Calculated properties

compound  space group  case  functional  result
Sc3S4  C2/m  -  PBEsol  electronic density of states near the Fermi level (within about 0.4 eV) 0.282 states/eV per atom; shear modulus (VRH average) 50.02 GPa; aggregate Young's modulus Y (VRH) 121.1 GPa; Poisson's ratio from the Hill-averaged bulk and shear moduli 0.211; isotropic aggregate VP 6.500 km/s; transverse elastic wave velocity in the polycrystal 3.934 km/s
o-MAX TiMo2AlC2  -  -  LDA  electronic density of states near the Fermi level (within about 0.4 eV) 0.443 states/eV per atom
TiZr2N3  P63/mmc  -  r²SCAN  electronic density of states near the Fermi level (within about 0.4 eV) 0.469 states/eV per atom
W2AgCuAl8  P312, trigonal  -  WC  electronic density of states near the Fermi level (within about 0.4 eV) 0.504 states/eV per atom
NbCo2Ga  I4/mmm, tetragonal  -  HSE06  electronic density of states near the Fermi level (within about 0.4 eV) 0.301 states/eV per atom; spin polarization near EF -22.92 %; largest atomic spin magnetic moment 1.474 μB
Ir2CuPtAl4  C222  -  LDA  electronic density of states near the Fermi level (within about 0.4 eV) 0.309 states/eV per atom; ΔH_mix relative to IrCuAl2 (Cmme) and IrPtAl2 (Cmme) -27.64 meV atom⁻¹
IrRhPt10  C2/m, monoclinic  +4.5% biaxial strain in the (001) plane, other dimensions held  v2-sregTM  electronic density of states near the Fermi level (within about 0.4 eV) 1.664 states/eV per atom
BaAl2GaSi  I4mm, tetragonal  -  PBEsol  electronic density of states near the Fermi level (within about 0.4 eV) 0.399 states/eV per atom; shear modulus (VRH average) 33.12 GPa; aggregate Young's modulus Y (VRH) 84.06 GPa; c11 93.55 GPa; c12 34.00 GPa; c13 53.47 GPa